| compound | space group | case | theory | result | lab value |
|---|---|---|---|---|---|
| CBr₄N₂S₃ | Pna2₁ | pressure: 3 GPa | rVV10 | reciprocal of the direction-averaged inverse hole effective mass 2.016 m_0 | - |
| Y3NbO7 | Cmcm | - | GGA-PBEsol | reciprocal of the direction-averaged inverse hole effective mass 2.030 m_0; arithmetic mean of the Voigt and Reuss shear moduli 87.49 GPa; polycrystalline Young's modulus (Hill) 219.6 GPa; Poisson's ratio (Voigt–Reuss–Hill average) 0.255; v_L (polycrystal) 6.918 km s⁻¹ | Y3NbO7 (Fm-3m): Young's modulus = 236 GPa |